DFT results

crystal & space group & system & functional & remark & result \\
\hline
gaseous GeH3(NMe2) & - & name: (dimethylamino)germane & ωB97M-V//ωB97X-D3(BJ) & - & E(cation, optimized) − E(cation, neutral geometry) -0.59 eV \\
gas-phase reaction SiCl3CH3 → SiCl2CH3 + Cl & - & - & PBE0-D3(BJ) & not checked against measurements & reaction enthalpy at 298 K 456.6 kJ/mol; molar reaction entropy at 298 K, 1 bar 150 J/(mol K) \\
gas-phase reaction BCl2(NMe2) → BHCl2 + MeN=CH2 & - & - & transition-state theory on ωB97M-V//PBE0-D3(BJ) & not checked against measurements & base-10 logarithm of the high-pressure limiting rate constant (in s⁻¹) at 200 °C -16.7; base-10 logarithm of the high-pressure limiting rate constant (in s⁻¹) at 300 °C -11.4; base-10 logarithm of the high-pressure limiting rate constant (in s⁻¹) at 400 °C -7.7 \\
zinc-blende Si$_{0.5}$Ge$_{0.5}$ & - & complex formed by a H interstitial defect and a Si vacancy defect ($\mathrm{H_{i}}$–$\mathrm{Vac_{Si}}$), an ordered alloy, charge +1, atom: Si with 4 Ge at 2.40 to 2.44 Å, 3.8 Å from the defect & r2SCAN & leaves out electrons in basins with no nucleus & ground-state q$_{Bader}$(Si) 0.32 e; Δq$_{Bader}$(Si) relative to the pristine bulk -0.03 e \\
CuAu-ordered Ga$_{0.5}$Al$_{0.5}$As & P$\bar{4}$m2 & Sn at the Al position ($\mathrm{Sn_{Al}}$), ordered compound, μ$_i$ set to the pure elements & HSE06 & not checked against measurements & formation energy with the Fermi level at midgap 1.33 eV; thermodynamically stable charge state at E$_F$ = E$_{VBM}$ + E$_g$/2 1 e; formation energy at the VBM for charge state +1 0.41 eV \\
amorphous SiO$_2$ surface with an OH density of 4.1 nm⁻² & - & reaction [C4H9O3P]H* + HfCl4 → [C4H9O3P]HfCl3* + HCl at a full inhibitor layer of butylphosphonic acid (bound by BuPO3H2 + OH* → PC4H10O3* + H2O; 3.4 per nm²), surface cell area 1.45 nm² & optB88-vdW//r²SCAN+rVV10 & not checked against measurements; a chelated product may be lower; one patch of a glass that a learned potential made; the slab has a lower form & reaction energy from the separated reactants to the adsorbed products -1.26 eV \\
breakup of the free negative ion TaF$_3$(NH$_2$)⁻ into TaF$_2$(NH$_2$) and F⁻ fragments & - & - & ωB97M-V//ωB97X-D3(BJ) & not checked against measurements & E$_{diss}$ at 0 K 3.87 eV \\
In-Ga-Zn oxide (amorphous, 4:1:1 metal atomic ratio) & - & 102 O atoms, pristine, quenched model 3 & LAK on r²SCAN geometries & such values missed their lab check; a learned potential made the glass & mean absolute ¹⁷O NQCC (C_Q) over all O nuclei 3.02 MHz; average absolute ¹⁷O NQCC (C_Q) across the 34 sites bonded to 3 metal cations 4.38 MHz; average absolute ¹⁷O NQCC (C_Q) across the 67 sites bonded to 4 metal cations 2.36 MHz \\